{"compound": "Pb2CrWTe6", "system": "sheet", "method": "PBE", "vacuum work function [eV]": 4.74}
{"compound": "TaSnSe4", "space_group": "No. 10", "system": "+4.5% uniaxial deformation along [001], cell otherwise fixed", "method": "r2SCAN", "remark": "doubtful: it includes the strain energy of another functional's geometry", "strain-induced change in total energy [meV/atom]": 7.238}